First-principles data

We ran DFT-PBEsol on W_Pd at the 1/2⟨110⟩ edge dislocation in Pd (palladium) (space group Fm-3m, No. 225) (1/2⟨110⟩(111) slip system, dislocation line along ⟨112⟩, one defect every 9.5 Å along the dislocation) and found that its W nearest-neighbour distance at the dislocation core is 2.65 angstrom, its Löwdin atomic charge of W at the dislocation core is 0.35 e, its distance of the lowest-energy site from the dislocation core centre is 5.3 angstrom and its excess Voronoi volume of its most stable site in the clean dislocation core is 3.0 %.
When the reaction Si-O + HBr → Si-Br + H-O of one molecule with one Si-O bond in phosphosilicate glass with one P to eight Si (modelled as Si32P4O74) (lowest found in a search over such bonds) is calculated with r²SCAN+rVV10 (remark: this method missed its lab check on reaction energies; the glass is a bond-switching model), the reaction energy ΔE referenced to the isolated molecule and the bare glass, negative if favorable is -0.17 eV.
When the oxidation of the Si-Ge bond in the SiGe cluster model SiH(GeH3)F-GeH3 by aqueous peracetic acid (3 more waters included explicitly, 1 mol dm⁻³ etchant, oxidation proceeds stepwise) is calculated with ωB97M-V/C-PCM//B3LYP-D4 (remark: this method missed its lab check; the change with temperature is unreliable; ωB97M-V's barriers for Ge and SiGe are far above those from measured etch rates), the log10 of the per-bond transition state theory rate in s⁻¹ at 80 °C in 1 M etchant is -2.0.
When an adatom of Bi on free-standing monolayer 1T-SnSe2 is calculated with DFT-HSE06 (remark: the defect holds the carrier little better than the perfect sheet does; such values missed their lab check), the double donor level (1+/2+) above Ev is -0.03 eV, the double donor level (1+/2+) below Ec is 1.56 eV and the vacuum-aligned ε(+2/+1) is -6.61 eV.
When a Ga atom (neighbours O at 1.84, 1.93, 1.93 and 1.95 Å; nearest metal Ga at 3.03 Å; 1.9 Å from the defect) at an O vacancy (charge +1; the missing O was bonded to 1 In and 2 Ga; nearest metals In at 1.9 Å, Ga at 1.9 Å, Ga at 2.3 Å, Ga at 3.1 Å and Ga at 3.7 Å) in amorphous In-Ga-O with In:Ga = 1:2 is calculated with LAK on r²SCAN geometries (remark: not checked against measurements; a learned potential made the glass; the isotropic part lacks core polarization; this form is never the stable one in HSE06), the ⁶⁹Ga Fermi-contact hyperfine constant is 886 MHz, the ⁶⁹Ga principal hyperfine coupling (smallest in magnitude) is 848 MHz, the principal ⁶⁹Ga hyperfine coupling constant of intermediate magnitude is 849 MHz and the ⁶⁹Ga hyperfine principal value (largest in magnitude) is 962 MHz.
When the gas-phase dissociative ionization e⁻ + n-C6H14 → CH3CH2CH2CH2CH2 + CH3⁺ + 2 e⁻ (parent molecule: hexane) is calculated with CCSD(T)//ωB97X-D3(BJ), the thermochemical threshold at 0 K is 13.59 eV.
When the dissociative (e,2e) reaction of gas-phase P2H4 leading to neutral PH2PH and the H⁺ ion (parent molecule: diphosphane) is calculated with ωB97M-V//ωB97X-D3(BJ) (remark: not checked against measurements), the thermochemical threshold at 0 K is 16.80 eV.
When an O atom (bonded to 1 In, 1 Ga and 1 Zn; 2.42 Å from the defect) at interstitial H (charge -1; as a hydroxyl; nearest metals Zn at 2.6 Å, Zn at 2.7 Å, In at 2.7 Å, In at 2.9 Å and Zn at 3.4 Å) in glassy InGaZnO4 is calculated with DFT-r2SCAN (remark: not checked against measurements; a learned potential made the glass; it may ionize in a larger cell; metals trap two of the electrons, and in HSE06 such forms are almost never as stable as charge +1; without the cell's charged background, about 0.2 eV higher per unit of positive charge; with the core hole its sign may differ), the initial-state contribution to the O 1s binding energy shift from the average over O atoms in the defect-free film is -0.33 eV and the initial-state contribution to the O 1s binding energy shift, referenced to the same atom with no defect present is -0.03 eV.